Calculated properties

α-cristobalite SiO2(101) with 4.9 single silanols per nm², band of the Si-O stretch of OH bonded to Hf and Si (one mode per cell) at the reacting site before the step O-HfCl3* + H2Se → O-HfCl2(SeH)* + HCl (earlier: HfCl4 binds at O-H and loses Cl as HCl), 1.6 nm² cell | HSE06-D3(BJ) | average bond length for the stretching mode: 1.672 Å
wurtzite ZnO:Ga with 8.33% cation-site substitution and 4.17% of cation sites vacant for charge compensation, no applied stress, one quasirandom Zn₄₂Ga₄O₄₈ supercell, single-domain homogeneous reversal by way of the h-BN-type structure | r²SCAN+rVV10 (remark: not checked against measurements) | polarisation switching barrier: 81.3 meV per formula unit | energy difference between the reversed and initial states at fixed dopant positions: 1.1 meV per formula unit
Pca2_1 Hf₀.₅Zr₀.₅O₂ (010) slab in vacuum (6 cation layers), c as the polar axis, Hf layers alternating with Zr layers, each surface carrying 2 adsorbed HF per 27 Å² | LDA on r²SCAN+rVV10 geometries (remark: not checked against measurements; the bare film is only metastable) | ΔE per adsorbed HF with respect to the clean film (negative when adsorption is favored): -2.556 eV
a single Ni adatom at a B step (with a triangular microfacet) of Al(111) | RPBE (remark: the same calculation in r2SCAN+rVV10 missed its lab check on metal adatoms; the adatom is metastable, as it's lower once it enters or rearranges the surface) | adatom adsorption energy at the lower step edge, referenced to the isolated atom (negative if bound): -4.560 eV
wurtzite ZnO with Cd on 8.33% of the cation sites, (0001) film at +1% biaxial strain, one quasi-random Zn44Cd4O48 cell, single domain | DFT-PBEsol (remark: not checked against measurements; the gap is narrow, which makes responses unsure) | piezoelectric modulus e33: 1.42 C m⁻² | piezoelectric modulus e31: -0.56 C m⁻² | piezoelectric modulus e15: -0.46 C m⁻² | piezoelectric modulus e31,f of a laterally clamped film: -1.35 C m⁻²
zinc-blende boron arsenide, Cr at the B position, N↑ − N↓ equivalent to 3 μB at q = 0 and 4 μB at q = -1 | DFT-r2SCAN (remark: this method missed its lab check) | (0/-) acceptor level above the valence band: 1.04 eV | (0/-) acceptor level below the conduction band: 0.34 eV
Cu diffusion along the Σ3 (111)[1-10] symmetric tilt grain boundary in fcc Ir | RPBE (remark: the same calculation in r2SCAN missed its lab check) | migration energy of the Cu–vacancy pair on Ir sites along [11̄0]: 1.93 eV | migration energy of the Cu–vacancy pair on Ir sites along [112̄]: 1.93 eV
7 at.% F-doped silica glass (SiOF) modeled as Si₃₆F₈O₆₈, one Xe atom, at one cell's bottleneck, in a ring of 10 Si and 10 O atoms, centred 1.55 Å from the nearest atom of the undisturbed glass, closest contact Xe to F 2.80 Å, at the transition state | r²SCAN+rVV10 (remark: the glass is a bond-switching model) | q_Bader(Xe): 0.08 e | maximum atomic displacement of the glass: 1.26 Å | ΔE_strain of the amorphous host: 1.20 eV
a-InGaZnO (In:Ga:Zn = 5:1:6), O atom (bonded to 1 In and 3 Zn; 3.39 Å from the defect) at interstitial H (charge +1; as a hydroxyl; nearest metals In at 2.6 Å, In at 2.7 Å, In at 2.7 Å, Zn at 2.9 Å and Ga at 2.9 Å) | DFT-r2SCAN (remark: not checked against measurements; a learned potential made the glass; includes a lasting rearrangement of the glass; without the cell's charged background, about 0.2 eV higher per unit of positive charge; with the core hole its sign may differ) | initial-state O 1s core-level shift (CLS) from the mean O binding energy in the defect-free film: 0.34 eV | O 1s binding energy shift without final-state effects, relative to the same atom in the absence of the defect: 0.15 eV
gaseous SnMe(CF3), name: methyl(trifluoromethyl)tin | binary-encounter-Bethe (BEB) theory on G0W0 levels//ωB97X-D3(BJ) (remark: not checked against measurements) | total electron ionization cross section at 70 eV: 11.9 Å² | total electron ionization cross section at 100 eV: 12.0 Å² | total electron ionization cross section at 200 eV: 10.0 Å² | total electron ionization cross section at 500 eV: 6.20 Å² | total electron ionization cross section at 1000 eV: 3.84 Å²
elementary step TiCl₄* + SiI₃* → TiCl₃* + SiClI₃* on Si/Ti-terminated Ti₅Si₃(0001) | RPBE//rev-vdW-DF2 (remark: the program warned about an electronic state; close to its periodic image, so may depend on the cell's size; a much lower path may exist; the path's real top is probably higher; only an estimate, as no saddle converged) | barrier height from the separately adsorbed reactants: 2.41 eV
Si on C's site near the interface of nitrided SiO2 on the polar faces of 4H-SiC, 3.1 Å into the 4H-SiC from interface 2, the C face, (000-1), of 4H-SiC against nitrided SiO2, at a site bonded to 4 Si | HISS (remark: one site in one model; shallow levels aren't counted; includes a wider rearrangement of the stack) | stable charge state q at EF = EV (4H-SiC): 4 e | defect charge state with the Fermi level at the conduction band edge of 4H-SiC: -2 e